- ZrGa2Al3, slab model of the (001) surface, about 12 Å thick (on the ordered crystal's own axes), with In for the outermost Al: HSE06 WF 3.92 eV